DFT results

At the ωB97M(2)//PBE0-D3(BJ) level, the gas-phase reaction [GeMe2]2 → 2 GeMe2 (remark: not checked against measurements; a structure keeps a stray imaginary mode) shows a dissociation enthalpy at 298 K of 150.1 kJ/mol.
At the PBE0-D3(BJ) level, the gas-phase reaction [Cu(OAc)]2 → 2 Cu(OAc) (remark: not checked against measurements) shows a dissociation enthalpy at 298 K of 366.3 kJ/mol and a reaction entropy at 298 K and 1 bar of 206 J/(mol K).
According to ωB97M(2)//PBE0-D3(BJ), the gas-phase reaction [BeI2]2 → 2 BeI2 (remark: not checked against measurements) has a dissociation enthalpy at 298 K of 89.5 kJ/mol.
According to ωB97M(2)//PBE0-D3(BJ), the gas-phase reaction [In(SiH3)3]2 → 2 In(SiH3)3 (remark: not checked against measurements) has a dissociation enthalpy at 298 K of 71.2 kJ/mol.